Simulation summary

At the PBE+D3(BJ) level, WMo₂ReS₈ (space group Pmm2) shows a density of electronic states g(E) within roughly 0.4 eV on either side of the Fermi level of 0.237 states/eV per atom.
At the DFT (PBE) level, a Mg-for-Al substitution in ordered Ga₀.₅Al₀.₅P₀.₅Sb₀.₅ (space group R3m) (1 in every 7 substituted) shows a density of electronic states g(E) within roughly 0.4 eV on either side of the Fermi level of 0.129 states/eV per atom.
According to DFT (r2SCAN), a Mn-for-Ti substitution in TiNbSi₄ (space group F222) (1 in every 6 substituted) has a density of electronic states g(E) within roughly 0.4 eV on either side of the Fermi level of 0.284 states/eV per atom, a near-E_F spin polarization of 4.79 %, a net spin magnetisation per cell of 2.84 μB and a maximum site-projected spin moment of 2.833 μB.
According to DFT (PBEsol), a neutral Ti vacancy (3-fold site) in Ti₃Ta₃Al₂C₄ (space group P3̄m1) (calculated in a cell of 48 atoms) has a density of electronic states g(E) within roughly 0.4 eV on either side of the Fermi level of 0.359 states/eV per atom.
According to DFT (r2SCAN), LaNi4Pt (space group Cmmm) has a density of electronic states g(E) within roughly 0.4 eV on either side of the Fermi level of 0.836 states/eV per atom, a near-E_F spin polarization of -54.15 % and a maximum site-projected spin moment of 0.539 μB.
At the AM05 level, a neutral N interstitial in TiMoAl6 (space group C2/m) (24-atom cell) shows a density of electronic states g(E) within roughly 0.4 eV on either side of the Fermi level of 0.370 states/eV per atom.
At the DFT (PBEsol) level, AgIn5S8 (space group F-43m) shows a density of electronic states g(E) within roughly 0.4 eV on either side of the Fermi level of 0.035 states/eV per atom.
According to rVV10, a Sb-for-S substitution (site 5 of 6) in NbSnS₃Se (space group Cm) (1 in every 18 substituted) has a density of electronic states g(E) within roughly 0.4 eV on either side of the Fermi level of 0.279 states/eV per atom.
According to PBE+D3(BJ), tantalum disulphide (TaS₂) (space group R3̄m) has a density of electronic states g(E) within roughly 0.4 eV on either side of the Fermi level of 0.430 states/eV per atom.
According to vdW-DF-cx, a neutral Ge vacancy in Pt6Ge2Si (space group P31m) (27-atom cell) has a density of electronic states g(E) within roughly 0.4 eV on either side of the Fermi level of 0.378 states/eV per atom.
At the DFT (PBE) level, a Pd-for-Pt substitution in CoPtNiAl₃ (space group C2/m) (1 in every 4 substituted) shows a density of electronic states g(E) within roughly 0.4 eV on either side of the Fermi level of 0.520 states/eV per atom, a near-E_F spin polarization of -10.52 % and a maximum site-projected spin moment of 0.583 μB.
According to optB88-vdW, a Li-for-Ni substitution (next to 4 Co, 4 Fe and 4 Ni) in Fe₂Co₃Ni₃ (space group P4̄m2) (8.33% Li doping) has a density of electronic states g(E) within roughly 0.4 eV on either side of the Fermi level of 0.901 states/eV per atom, a near-E_F spin polarization of -38.66 %, a net spin magnetisation per cell of 45.41 μB and a maximum site-projected spin moment of 2.622 μB.
According to DFT-LDA, Sc₂PBrCl₂ (space group P4/mmm) (remark: doubtful) has a density of electronic states g(E) within roughly 0.4 eV on either side of the Fermi level of 0.344 states/eV per atom.
At the r2SCAN+rVV10 level, a neutral Mo vacancy in VMoN₂ (space group P3̄m1) (calculated in a cell of 36 atoms) shows a density of electronic states g(E) within roughly 0.4 eV on either side of the Fermi level of 0.433 states/eV per atom.
According to PBE+D3(BJ), a Bi-for-Mo substitution (site 1 of 3) in NbMo₃S₈ (space group Pmm2) (1 in every 6 substituted) has a density of electronic states g(E) within roughly 0.4 eV on either side of the Fermi level of 0.390 states/eV per atom.
According to DFT (r2SCAN), a Ta-for-Ti substitution in C49-titanium disilicide (1 in every 10 substituted) has a density of electronic states g(E) within roughly 0.4 eV on either side of the Fermi level of 0.277 states/eV per atom.
At the optB88-vdW+U level, ordered Hf₀.₅Ti₀.₅Ta₀.₅Nb₀.₅O₄ (space group Cmm2) shows a density of electronic states g(E) within roughly 0.4 eV on either side of the Fermi level of 0.303 states/eV per atom, a near-E_F spin polarization of 53.22 %, a maximum site-projected spin moment of 0.977 μB and a ΔH_mix relative to HfNb₂TiO₈ (Cmm2) and HfTa₂TiO₈ (Cmm2) of -2.114 meV/atom.
According to TPSS, a Co-for-Ni substitution in NiIn₂ (space group I4/mcm) (1 in every 8 substituted) has a density of electronic states g(E) within roughly 0.4 eV on either side of the Fermi level of 0.512 states/eV per atom.
According to DFT (r2SCAN), MoRe3S4Te4 (space group R3m) (remark: doubtful) has a density of electronic states g(E) within roughly 0.4 eV on either side of the Fermi level of 0.248 states/eV per atom.
According to DFT (PBE), a neutral Ti vacancy in Ti₂BSn (space group P6₃/mmc) (calculated in a cell of 32 atoms) has a density of electronic states g(E) within roughly 0.4 eV on either side of the Fermi level of 0.522 states/eV per atom.
According to DFT (PBEsol), a neutral vanadium vacancy in NbVC (space group P3m1) (calculated in a cell of 27 atoms) has a density of electronic states g(E) within roughly 0.4 eV on either side of the Fermi level of 0.674 states/eV per atom.
At the WC level, Ba₂TiVO₆ (space group P4/mmm) shows a density of electronic states g(E) within roughly 0.4 eV on either side of the Fermi level of 0.232 states/eV per atom and a near-E_F spin polarization of 64.26 %.
At the DFT (PBEsol) level, a Zn-for-Ag substitution (site 1 of 3) in Li₃Ag₃Sn₂ (space group Pmmm) (16.7% Zn doping) shows a density of electronic states g(E) within roughly 0.4 eV on either side of the Fermi level of 0.310 states/eV per atom.
At the r2SCAN+D3(BJ) level, a Bi-for-Te substitution (next to 3 Zr) in ordered Hf₀.₅Zr₀.₅SeTe (space group P3m1) (12.5% Bi doping) shows a density of electronic states g(E) within roughly 0.4 eV on either side of the Fermi level of 0.224 states/eV per atom.